We ran HSE06 at r2SCAN's lattice on a complex of a substitutional N dopant and a substitutional Au dopant in diamond cubic silicon (No. 227) (charge state -1, Cs symmetry) and found that its N–Si separation averaged over 3 neighbours of the defect's nitrogen atom (64-site supercell, single-k-point sampling) is 1.847 Å.